Simulation summary

Formula	Case	Functional	Remark	Result
monoclinic hafnium(IV) oxide	pair made of a Cu interstitial and Ca at the Hf position, charge +2, spin 1/2, about C1 symmetry, nucleus: Ca with 7 O at 2.18 to 2.39 Å and 1 Cu at 2.56 Å, part of the defect, 2.37 Å from the atom with the most spin	PBEsol on HSE06 geometries	the isotropic part lacks core polarization	⁴³Ca Fermi-contact hyperfine constant -0.94 MHz; anisotropic ⁴³Ca hyperfine constant b (A∥ = a + 2b) -1.26 MHz
a-SiO2 after densification	reaction Si-O + NH3 → Si-NH2 + H-O of one molecule with one Si-O bond, a single typical 1.61 Å bond between the attacked Si (bound to 4 O) and the leaving O (bound to 2 Si, bond angle 148°)	r2SCAN+rVV10	the glass is a bond-switching model; a higher saddle may lie on the way	calculated electronic gap of the cell at k = 0 in the transition state (TS) 5.09 eV